{"formula": "Cu2Al2Te2SeS", "sg": "P1", "xc": "PBEsol", "average electron effective mass [m_0]": 0.13}